* GeSi₂N₄ [Cc], V_N× center (site 3 of 4), 28-atom cell, chemical potentials of the pure elements: RPBE (remark: doubtful: it includes the strain energy of another functional's geometry) formation enthalpy 4.65 eV
* Pd₃CaO₄ [Pm-3n], V_O× center, 32-atom cell, chemical potentials of the pure elements: DFT (PBEsol) formation enthalpy 3.23 eV